compound & space group & system & measured & theory & result \\
\hline
ordered CsGe$_{0.75}$Si$_{0.25}$ & P-43n & - & - & r2SCAN & magnetization M 0.00 μB/atom \\
Rb$_2$Mo$_3$O$_9$(TeO$_3$) & P31c & - & - & r2SCAN & G 21 GPa; E 55 GPa \\
MgNb$_6$In$_2$ & I4/mmm & - & - & r2SCAN & volumetric mass density 7.82 g cm⁻³; ΔE vs. competing phases 50 meV atom⁻¹; cohesive energy per atom 5.04 eV atom⁻¹; N(E$_F$) 0.81 per eV per atom \\
ScCoB$_4$ & Pbam & - & - & anisotropic Eliashberg theory in PBEsol & superconducting transition temperature from anisotropic Eliashberg theory 0.5 K \\
TiO2 & Pnma & temperature: 300 & TiO2 (phase not stated): thermal conductivity = 8.4 W/(m K) (298 K) & Boltzmann equation in PET-MAD, on a structure that the potential relaxed and DFT didn't & isotropic average of the lattice thermal conductivity κ$_l$ at 300 K from MLP-based BTE calculations 6.03 W/m·K; lattice thermal conductivity along the most conductive direction at 300 K from the Boltzmann transport equation with a machine-learned potential 9.47 W/m·K; smallest principal value of the MLIP-based BTE lattice thermal conductivity tensor at 300 K 4.21 W/m·K; ratio of largest to smallest principal lattice thermal conductivity at 300 K from the phonon Boltzmann equation with a machine-learnt potential 2.25; κ$_L$,avg (300 K, isotopically pure, BTE, MLIP) 6.05 W/m·K; avg. phonon linewidth/frequency (300 K, BTE, ML potential) 5.14 % \\
ZnBeSi$_2$N$_4$ & P2$_1$ & - & - & HSE06 & E$_f$ -1.05 eV atom⁻¹ \\
ErTaRu$_2$ (210) surface & Fm-3m & - & - & r2SCAN & workfunction 3.59 eV \\
Ni2VO4F & C2/c & - & - & r2SCAN+U & average volume per atom 11.7 Å³ per atom \\